Calculated properties

formula  case  theory  remark  trap depth E_c − E_t (-1/-2) [eV]  trap level E_t − E_v (-1/-2) [eV]
O interstitial in amorphous InGaZnO4  at a site where it rests at charge 0 as a peroxide ion, with O bonded to Ga at 1.86 Å, and O bonded to Zn at 2.01 Å, In at 2.15 Å  HSE06  a learned potential made the glass; not checked against measurements, and a related check on crystals missed; a single hole may be bound too weakly; one site in one model; includes a lasting rearrangement of the glass; a lower form of another sort isn't counted  1.74  0.83